Simulation summary

Task: estimate the ωB97X-D3(BJ) result for gas-phase CH4 activation by Ni(CO)3 through oxidative addition to yield NiH(CH3)(CO)3 (remark: a species has a lower, rearranged form; the path may end in a higher isomer of the product).
Answer: q_Hirshfeld(Ni) in the product -0.01 e

Q: What does r2SCAN with HSE06 band edges give for lead incorporated on the carbon sublattice in 3C-SiC?
A: The highest thermodynamically stable charge state is 3 e and the minimum stable charge q_min is 0.00 e.

Task: estimate the rev-vdW-DF2 on r2SCAN+rVV10 geometries result for the reaction Si-O + NH3 → Si-NH2 + H-O of one molecule with one Si-O bond in borophosphosilicate glass (Si28B6P4O75, B:P:Si = 3:2:14) (for one representative 1.61 Å Si–O bond, attacked Si coordinated by 4 O, leaving O by 2 Si, Si–O–Si angle 139°) (remark: not checked against measurements; the glass is a bond-switching model).
Answer: energy of the pre-reaction complex relative to the gas-phase molecule and the bare glass -0.47 eV

Q: What does HSE06 ΔSCF on r2SCAN geometries give for an O atom (neighbours Ga at 1.89 Å (which has 4 O), Zn at 2.00 Å (4 O), Zn at 2.12 Å (4 O), Zn at 2.13 Å (4 O); 2.41 Å from the defect) at an O vacancy (charge 0; the missing O was bonded to 1 In and 3 Zn; nearest metals In at 1.5 Å, Zn at 2.0 Å, Zn at 2.1 Å, Zn at 2.2 Å and Ga at 3.9 Å) in amorphous InGaZnO4 (remark: not checked against measurements; a learned potential made the glass)?
A: The XPS chemical shift ΔE_b of the O 1s level relative to its mean in the defect-free film is 0.61 eV.

Task: estimate the CCSD(T)//ωB97X-D3(BJ) result for the gas-phase dissociative electron attachment e⁻ + BEt2 → BEt + C2H5⁻ (remark: not checked against measurements).
Answer: thermochemical onset at 0 K 3.19 eV

Task: estimate the r²SCAN result for O-deficient orthorhombic Pca2_1 HfO2 with uncompensated vacancies on 3.12% of the O sites (Hf32O62 supercell, zero stress) (remark: not checked against measurements).
Answer: unit-cell parameter a 5.245 Å, cell parameter b 5.028 Å and c 5.042 Å

Task: estimate the scalar-relativistic r2SCAN result for an isolated H⁰–As⁰ atom pair (lowest-energy electronic solution found, vs. two non-interacting atoms) (remark: not checked against measurements).
Answer: interatomic potential at 0.25 Å 430.7 eV, interatomic potential at 0.3 Å 280.8 eV, interatomic potential at 0.35 Å 192.8 eV, interatomic potential at 0.4 Å 138.2 eV, interatomic potential at 0.45 Å 102.4 eV and interatomic potential at 0.5 Å 77.50 eV

Task: estimate the HSE06 on r2SCAN geometries result for an O vacancy (charge +1; the missing O was bonded to 1 In, 1 Ga and 2 Zn; nearest metals Ga at 2.0 Å, Zn at 2.1 Å, Zn at 2.3 Å, In at 2.6 Å and Ga at 3.3 Å) in a-InGaZnO (In:Ga:Zn = 3:1:2) (remark: not checked against measurements; a learned potential made the glass; this form is never the stable one in HSE06).
Answer: second-moment width √M_2 of the full In, Ga and H ESR hyperfine envelope 23.8 mT, root-mean-square width of the entire electron spin resonance spectrum arising from indium, gallium and hydrogen hyperfine interactions (neglecting the nucleus that broadens it most) 9.7 mT and fractional spin participation ratio in a supercell of approximately 170 atoms 0.064

Q: What does G0W0@r2SCAN + r2SCAN+rVV10 relaxation energies give for ruthenium incorporated on the molybdenum sublattice in 2H-MoSe2 (P6_3/mmc) (remark: less sure for a partly filled d or f shell; not converged with the cell's size; not checked against measurements)?
A: The ε(+/0) − E_v is 0.55 eV and the ε(0/−) − E_v is 1.19 eV.

Q: What does RPBE give for substitutional titanium in face-centered cubic Co (remark: this method missed its lab check)?
A: The formation energy change ΔE_form for a -1.5% hydrostatic change in cell volume is 68 meV, the formation energy change ΔE_form for a +1.5% hydrostatic change in cell volume is -66 meV, the ΔE_f at -2% biaxial strain in the (111) plane is 134 meV, the ΔE_f at +2% biaxial strain in the (111) plane is -125 meV, the formation energy change ΔE_form (uniaxial stress ∥ [100], -1% strain) is 12 meV and the formation energy change ΔE_form (uniaxial stress ∥ [100], +1% strain) is -12 meV.

Q: What does ωB97M-V//ωB97X-D3(BJ) give for the reactant complex of the gas-phase ligand exchange Sn(N(CH3)2)4 + AlH3 → SnH(N(CH3)2)3 + AlH2(N(CH3)2) (singlet state) (remark: not checked against measurements)?
A: The enthalpy at 298 K with respect to the infinitely separated reactants is -144.6 kJ/mol.

Task: estimate the PBE0-D3(BJ)//ωB97X-D3(BJ) result for the gas-phase ion-pair formation e⁻ + HfCpF → HfF⁺ + Cp⁻ + e⁻ (remark: not checked against measurements).
Answer: thermochemical onset at 0 K 9.73 eV

Task: estimate the DLPNO-CCSD(T)/CBS//B3LYP-D4 plus ωB97M-V/SMD solvation result for the aqueous cleavage of the Si-C bond of Si(OH)3-CH2SiH3 (a cluster model of SiC or SiCO) by water (1 further explicit water, in pure water, direct path with no adduct) (remark: this method missed its lab check; the change with temperature is unreliable).
Answer: log10 of the reaction rate per bond in 1/s from the Eyring equation for pure water at 80 °C -18.5 and log10 of the reaction rate per bond in 1/s from the Eyring equation for pure water at 160 °C -14.1

Q: What does transition-state theory on r2SCAN+rVV10 give for the reaction [C4H9O3P]H* + HfCl4 → [C4H9O3P]HfCl3* + HCl at a full inhibitor layer of butylphosphonic acid (bound by BuPO3H2 + OH* → PC4H10O3* + H2O; 3.4 per nm²), less one molecule per cell, on amorphous SiO2 with 4.1 OH per nm² (1.45 nm² cell, gas at 10 Pa) (remark: not checked against measurements; from a constrained structure, not a true saddle; one patch of a glass that a learned potential made; the constraint may raise the top; the products lie above the transition state; the slab has a lower form; with estimated vibrations)?
A: The E_a(from adsorbed state, 250 °C) in the Arrhenius rate law is 0.55 eV, the lg(A/s⁻¹) for the forward reaction of the adsorbed reactant, T = 250 °C is 13.1, the log10 of the first-order rate constant for reaction of the adsorbed species, in s⁻¹, at 250 °C is 7.8 and the log10 of the reaction probability at 250 °C is 0.0.

Task: estimate the rev-vdW-DF2 result for the reaction SiH3Cl* → SiH3* + Cl* on Si-terminated ZrSi2(021) (axes c < a < b) (remark: DFT didn't follow the whole path).
Answer: TS Si···Cl distance (bond cleavage) 2.08 Å, modulus of the imaginary harmonic frequency of the transition structure on a rigid slab 34 cm-1, net Bader charge of the adsorbate at the transition state -0.15 e and ΔE_ZPE‡ for the forward reaction -0.02 eV

Q: What does r2SCAN+rVV10 give for the reaction HfCp(NMe2)3 → Hf(C5H5)(NMe2)2* + NMe2* (HfCp(NMe2)3 = (cyclopentadienyl)tris(dimethylamido)hafnium) on a-HfO2 with an OH site density of 6.7 sites/nm² (1.19 nm² surface unit cell) (remark: not checked against measurements; one patch of a glass that a learned potential made; the path is probably at a poor site)?
A: The energy change from isolated reactants to adsorbed products, surface annealed is -1.46 eV.

Q: What does rev-vdW-DF2 give for CoCp(CO) adsorbed on Si-terminated CoSi2(111)?
A: The q_Bader(ads) is -0.91 e, the ΔΦ_ads at an area of 1.12 nm² per adsorbate is -0.28 eV and the harmonic ν_max of the adsorbate is 3143 cm-1.

Task: estimate the r2SCAN on r2SCAN+rVV10 geometries result for a Cl atom (bonded to Si of the surface; 1.6 Å above the adsorbate-free surface's top heavy atom) of reacted InCl3 (split into In (on Si) and 3 × Cl (on Si)) on Si(100)-p(2×2) (clean, buckled dimers) (0.85 nm⁻² coverage) (remark: other products may be lower).
Answer: ground-state QTAIM charge of Cl -0.77 e, Cl Bader charge (core-hole state, incl. hole charge) -0.03 e and Bader electrons gained by the adsorbate upon core-hole creation (overestimates the charge transfer) 0.19

Task: estimate the HSE06-D3//r2SCAN+rVV10 result for AlMe2(OiPr) adsorbed on fluorinated α-Al2O3(0001), with 15.3 bridging F per nm² (molecular adsorbate, areal density 0.73 nm⁻²) (remark: not checked against measurements; counts from the monomer, though the vapour can be largely dimers).
Answer: adsorption energy E_ads (negative = exothermic) -0.62 eV

Task: estimate the r2SCAN-D4/SMD//B3LYP-D4 result for the aqueous cleavage of the B-N bond of B(OH)2-NHSiH3 (a cluster model of SiBN) by HF (3 further explicit waters, etchant at 1 mol/L, associative path) (remark: this method missed its lab check).
Answer: Gibbs free energy change from the separated reactants to the product complex at 25 °C -5.1 kJ/mol

Task: estimate the scalar-relativistic LDA result for an isolated C⁰–W⁰ atom pair (lowest-energy electronic solution found, vs. two non-interacting atoms) (remark: not checked against measurements; lacks spin-orbit coupling, which matters here).
Answer: interatomic potential at 0.8 Å 119.7 eV, interatomic potential at 0.9 Å 67.46 eV, interatomic potential at 1 Å 36.64 eV, interatomic potential at 1.1 Å 18.35 eV, interatomic potential at 1.2 Å 7.198 eV and interatomic potential at 1.3 Å 0.411 eV

Q: What does scalar-relativistic LDA give for an isolated pair of neutral Ca and Ba atoms (lowest electronic state found, head-on collision, by centre-of-mass energy) (remark: not checked against measurements)?
A: The minimum approach distance at an energy of 1 eV is 2.535 Å, the minimum approach distance at an energy of 3 eV is 2.184 Å, the minimum approach distance at an energy of 10 eV is 1.835 Å, the minimum approach distance at an energy of 30 eV is 1.510 Å, the minimum approach distance at an energy of 100 eV is 1.160 Å and the minimum approach distance at an energy of 300 eV is 0.872 Å.

Task: estimate the r²SCAN result for SrTiO3(100) (Pm-3m) (cubic perovskite structure, 15.6 Å slab, relaxed in the 1×1 cell, cut between atomic planes 1.95 Å apart, with Sr and O outermost on one side and Ti and O on the other, on the side cut with Ti and O outermost, for the Ti atom 0.10 Å below the outermost atom) (remark: in r2SCAN the structure is unstable, or nearly so, even before it's strained; may depend on the slab's thickness).
Answer: atomic displacement along the outward surface normal from the bulk-truncated position -0.12 Å, lateral displacement relative to the bulk-terminated position 0.08 Å, Bader charge 2.27 e and shortest Ti-O interatomic distance 1.837 Å

Q: What does PBEsol give for amorphous ZrSi (melt-quenched) (remark: a learned potential made the glass)?
A: The minimum Si–Si interatomic distance is 2.28 Å, the d_min(Si–Zr) is 2.50 Å and the minimum Zr–Zr interatomic distance is 2.78 Å.

Task: estimate the LDA result for anatase TiO2 with 1 N for O and 1 interstitial H in 16 formula units (lowest arrangement found, stress-free, space group Pm, the ideal anatase cell's axes a ≤ b) (remark: the same calculation in PBEsol on the r2SCAN+rVV10 structure missed its lab check).
Answer: ε_∞ along a 6.95, optical dielectric constant along the b axis 7.04 and high-frequency relative permittivity parallel to the c axis 6.32

Q: What does LDA give for tin-doped HfO2 in the polar Pca2_1 phase, Sn on 25% of cation sites (fully relaxed, single Hf24Sn8O64 SQS) (remark: not checked against measurements)?
A: The mean high-frequency relative permittivity is 5.15.

Task: estimate the HSE06 on r2SCAN geometries result for an In atom (neighbours O at 2.10, 2.11, 2.27 and 2.31 Å; nearest metal Zn at 3.11 Å; 1.95 Å from the defect) with the most spin in its sphere at an O vacancy (charge +1; the missing O was bonded to 2 In and 2 Zn; nearest metals In at 2.0 Å, Zn at 2.0 Å, In at 2.5 Å, Zn at 2.6 Å and Zn at 3.5 Å) in a-InGaZnO (In:Ga:Zn = 1:1:2) (remark: not checked against measurements; a learned potential made the glass; this method's Ga and In couplings were 30 to 70% too small in two measured radicals; the isotropic part lacks core polarization; this form is never the stable one in HSE06).
Answer: ¹¹⁵In isotropic hyperfine coupling constant 4882 MHz, smallest-magnitude eigenvalue of the In-115 hyperfine matrix 4765 MHz, principal ¹¹⁵In hyperfine coupling constant of intermediate magnitude 4766 MHz and principal value of A(¹¹⁵In) with the largest magnitude 5116 MHz

Q: What does scalar-relativistic r2SCAN give for an isolated Nb⁰–Pd⁰ atom pair (for the lowest state found, signed by the polarity of the palladium end)?
A: The net electric dipole at a pair distance of 0.3 Å is 0.87 D, the net electric dipole at a pair distance of 0.35 Å is -3.23 D, the net electric dipole at a pair distance of 0.4 Å is -0.68 D, the net electric dipole at a pair distance of 0.45 Å is -2.12 D, the net electric dipole at a pair distance of 0.5 Å is -2.04 D and the net electric dipole at a pair distance of 0.6 Å is -3.22 D.

Q: What does CCSD(T)//ωB97X-D3(BJ) give for dissociative attachment of a free electron to an isolated NbBr molecule to form Nb⁻ and Br (remark: not checked against measurements; includes a large, rough spin-orbit shift; an atom's spin-orbit lowering may be too small)?
A: The thermochemical onset at 0 K is 3.04 eV.

Task: estimate the r2SCAN with HSE06 band edges result for lead incorporated on the silicon sublattice in alpha-Si3N4 (6c site, 4-fold coordinated by nitrogen, average site–N distance 1.74 Å) (remark: spin-orbit coupling matters here, and is left out; the host's gap may be too narrow).
Answer: ε(0/2−) − E_v 3.31 eV and E_c − ε(0/2−) 2.82 eV

Q: What does LDA give for Li/Hf co-substituted wurtzite GaN with cation-site fractions of 2.08% Li and 4.17% Hf (cell and ions relaxed to zero stress, one Ga45Hf2LiN48 SQS cell, single ferroelectric domain) (remark: not checked against measurements)?
A: The stiffness coefficient C11 is 343 GPa, the stiffness coefficient C12 is 136 GPa, the stiffness coefficient C13 is 106 GPa, the stiffness coefficient C33 is 368 GPa and the stiffness coefficient C44 is 90 GPa.

Q: What does PBE0-D4//rev-vdW-DF2 give for solid As4O6 (SMILES O1[As]2O[As]3O[As]1O[As](O2)O3) (molecular crystal, space group Fd-3m, 2 formula units per primitive cell) (remark: the same calculation in rev-vdW-DF2 missed its lab check on differences between like compounds; melting and decomposition are ignored)?
A: The log10 of the 25 °C saturation vapor pressure in Pa is -9.8, the log10 of the 175 °C saturation vapor pressure in Pa is -1.6, the log10 of the 225 °C saturation vapor pressure in Pa is 0.1, the log10 of the 275 °C saturation vapor pressure in Pa is 1.4 and the sublimation temperature at 1 Torr vapor pressure is 582 K.